Computed values

Formula	System	Theory	Result
cubic strontium titanium oxide	vanadium on the strontium site	r²SCAN	nearest-neighbor V-O distance (charge state 0) 2.02 Å; V displacement from the ideal lattice site, charge state 0 0.96 Å
hafnon (hafnium orthosilicate)	vanadium on the hafnium site	DD-RSH-CAM	nearest-neighbor V-O distance (charge state +1) 1.95 Å; V displacement from the ideal lattice site, charge state +1 0.00 Å; nearest-neighbor V-O distance (charge state 0) 2.05 Å; V displacement from the ideal lattice site, charge state 0 0.00 Å; nearest-neighbor V-O distance (charge state -1) 2.01 Å; V displacement from the ideal lattice site, charge state -1 0.19 Å